HfSiC2 (Pmc21); HSE06; maximum first-shell bond length around carbon 2.106 Å
SiC (I2₁2₁2₁); r2SCAN; maximum first-shell bond length around carbon 1.635 Å
Ti6Al3C2N (Cm), -2.4% biaxial strain in the (010) plane; r2SCAN; maximum first-shell bond length around carbon 2.102 Å; ε_⊥ (normal to the (010) plane) 1.192 %
CClN (Pmmn), at 3 GPa; HSE06+D3; maximum first-shell bond length around carbon 1.156 Å; ΔV/V -21.18 %
Si₃CSn₂ (Imm2), biaxial ε_∥ = +0.75%, (100) plane; r2SCAN; maximum first-shell bond length around carbon 2.315 Å; ε_⊥ (normal to the (100) plane) -0.589 %
Ge7C (Amm2); r2SCAN; maximum first-shell bond length around carbon 2.243 Å
C4N6 (Cmce), at 2 GPa; r2SCAN+D3(BJ); maximum first-shell bond length around carbon 1.422 Å; ΔV/V -11.61 %
CN (Pnnm); HSE06; maximum first-shell bond length around carbon 1.583 Å
Co₂C (Pnnm), uniaxially strained by +1.2% along [100]; r2SCAN; maximum first-shell bond length around carbon 1.887 Å; average strain perpendicular to the loading direction -0.406 %
AuCuRb₂C₄ (Pmmm), external pressure of 0.5 GPa; HSE06; maximum first-shell bond length around carbon 1.240 Å; ΔV/V -3.182 %
Sr2CAs2ClBr (Cm), -1% uniaxial strain along [010]; HSE06; maximum first-shell bond length around carbon 1.749 Å; average strain perpendicular to the loading direction 0.329 %
AgC2N3 (Pnma), -1% biaxial strain in the (001) plane; r2SCAN; maximum first-shell bond length around carbon 1.287 Å
Sn₃Si₆C (Imm2); PBEsol; maximum first-shell bond length around carbon 2.291 Å
Sn₂Ge₄SiC (Fmm2), uniaxially strained by +0.8% along [001]; r2SCAN; maximum first-shell bond length around carbon 2.234 Å; average strain perpendicular to the loading direction -0.221 %
GeNb₃C₃Sn (Pmm2), biaxial ε_∥ = +0.5%, (001) plane; r2SCAN+rVV10; maximum first-shell bond length around carbon 2.176 Å; ε_⊥ (normal to the (001) plane) -0.630 %
W₂VCN₂ (C2), external pressure of 15 GPa; r2SCAN; maximum first-shell bond length around carbon 2.145 Å; ΔV/V -3.533 %
Ge₃Si₆C (Cm), uniaxially strained by -3% along [001]; r2SCAN; maximum first-shell bond length around carbon 2.166 Å; average strain perpendicular to the loading direction 0.544 %
C3IN (P21/m), at 6 GPa; HSE06+D3; maximum first-shell bond length around carbon 1.346 Å; ΔV/V -30.08 %
ZrSi₂C₃ (Imm2), uniaxially strained by +3% along [010]; HSE06; maximum first-shell bond length around carbon 2.149 Å; average strain perpendicular to the loading direction -1.124 %
Ge₅C (P2₁), uniaxially strained by +4.5% along [010]; r2SCAN; maximum first-shell bond length around carbon 2.172 Å; average strain perpendicular to the loading direction -2.191 %
TiSi₃C₄ (Amm2); r2SCAN; maximum first-shell bond length around carbon 2.015 Å